Simulation summary

Compound & Case & Functional & Remark & Result \\
\hline
RuCp2 adsorbed on Mo(110), with half a layer of O in threefold hollows (2×1) & coverage 0.89 per nm², intact & vdW-DF2 & not checked against measurements & electronic adsorption energy ΔE_ads, exothermic negative -0.58 eV \\
HBr adsorbed on α-cristobalite SiO2(101) with 2.4 OSiMe3 and 2.4 OH per nm² & coverage 0.61 per nm², intact & RPBE-D3//r2SCAN+rVV10 & not checked against measurements; one of several forms of this termination & electronic adsorption energy ΔE_ads, exothermic negative -0.37 eV \\
O3(ads) on CH2CHCH2-precovered Rh(111) with a CH2CHCH2 areal density of 3.0 × 10^14 cm⁻² & 1.01 nm² cell & rev-vdW-DF2 & this method missed its lab check on clean surfaces; includes a transfer of charge that depends on the cell, and is probably overstated; an adsorbed state may be short-lived; only a state on top of the layer, and a chemisorbed one may have been missed; it may split as it lands & adsorbate binding energy (negative = attractive) -0.86 eV \\
H2 on a free-standing MoS2 monolayer & coverage 0.72 per nm², intact & rev-vdW-DF2//r2SCAN+rVV10 & not checked against measurements & electronic adsorption energy ΔE_ads, exothermic negative -0.04 eV \\